Calculated properties

Compound  Symmetry  Method  Volume [Å³/atom]
Ca2ZnAl  Cmcm  r²SCAN+D3(BJ)-ATM  24.4